Calculations on a 2D sheet of trigonal InSbSSe₂ (space group P3m1, trigonal) (layer number N = 1) with revTPSS yield a hole mass (harmonic mean over directions) of 0.385 m_e.
Calculations on rhombohedral FrKI₂ (space group R-3m, rhombohedral) with mBEEF yield a hole mass (harmonic mean over directions) of 1.402 m_e.